DFT results

TiPtO4(110) surface (I4_1md), 13.8 Å slab; MACE-MPA-0+D3(BJ) (machine-learned potential); surface energy σ 1.66 J/m²
Ta2NbMo3 (P4/mmm), (110) surface, 6.8 Å film; HSE06 (remark: doubtful: it includes the strain energy of another functional's geometry); surface energy σ 3.07 J/m²
SrMgAu2Ga2(10-10) surface (P-3m1), 7.7 Å slab; PBEsol; surface energy σ 0.98 J/m²
Ni3Sb(111) surface (Pm-3m), 8.5 Å slab; LDA (remark: doubtful: it includes the strain energy of another functional's geometry); surface energy σ 1.52 J/m²
Hf2Ni2Zn3(001) surface (C2/m), 11.6 Å slab; HSE06 (remark: doubtful: it includes the strain energy of another functional's geometry); surface energy σ 1.58 J/m²
MgTa4Rh5(101) surface (P4/mmm), 11.4 Å slab; SevenNet-l3i5 (machine-learned potential); surface energy σ 1.62 J/m²
Ta3Al2(100) surface (P4/mbm), 10.4 Å slab; EAM (force field); surface energy σ 1.11 J/m²
Cs2SeCl6(110) surface (Fm-3m), 10.9 Å slab; HSE06; surface energy σ 0.09 J/m²
HfVAu4 (P4/mmm), (101) surface, 6.4 Å film; r2SCAN; surface energy σ 1.82 J/m²
rhombohedral BaBiO3(10-10) surface, 5.3 Å slab; PET-MAD-S 1.6 (machine-learned potential); surface energy σ 0.93 J/m²
Nb(001) surface (Cccm), 21.6 Å slab; GAM (remark: doubtful: it includes the strain energy of another functional's geometry); surface energy σ 2.46 J/m² [expt.: Nb (Im-3m): mean surface energy = 2.1 J/m² (high temperature, printed temperature unit doubtful)]
Zr2PdAl3(10-10) surface (P6_3/mmc), 4.6 Å slab; r2SCAN; surface energy σ 1.81 J/m²
Nb5Pd2(100) surface (I4/mmm), 6.6 Å slab; rev-vdW-DF2 (remark: doubtful: it includes the strain energy of another functional's geometry); surface energy σ 2.67 J/m²
BaRhCu2(11-20) surface (R3m), 4.3 Å slab; PBEsol; surface energy σ 1.12 J/m²
InGa3AlP5(100) surface (Imm2), 7.8 Å slab; r2SCAN; surface energy σ 0.87 J/m²
HfZrCSb(11-20) surface (P-3m1), 8.5 Å slab; BEEF-vdW (remark: doubtful: it includes the strain energy of another functional's geometry); surface energy σ 1.73 J/m²
MgNiSi(100) surface (P4/nmm), 3.8 Å slab; r2SCAN+rVV10; surface energy σ 1.49 J/m²
PdS(11-20) surface (P6_3/mmc), 10.8 Å slab; PET-OMAD-S (machine-learned potential); surface energy σ 0.59 J/m²
TiAlN(100) surface (I-4m2), 6.2 Å slab; PBEsol; surface energy σ 1.24 J/m²
In4AlN5 (I-4m2), (100) surface, 5.1 Å film; PBEsol (remark: doubtful: the cells may differ in a second way, such as a distortion that only some of them made, so their differences needn't come from the stated change); surface energy σ 1.65 J/m²
La4YIn5(101) surface (P4/mmm), 11.2 Å slab; r2SCAN+SOC (remark: doubtful: it includes the strain energy of another functional's geometry); surface energy σ 1.12 J/m²
TiV2Si6(001) surface (C222), 12.8 Å slab; PBEsol; surface energy σ 2.46 J/m²
ScIrGa (Pnma), (001) surface, 15.0 Å film; rMS-RPBEl (remark: doubtful: it includes the strain energy of another functional's geometry); surface energy σ 1.91 J/m²
Pd7Cu5(100) surface (C2/m), 7.2 Å slab; r2SCAN+SOC (remark: doubtful: it includes the strain energy of another functional's geometry); surface energy σ 1.70 J/m²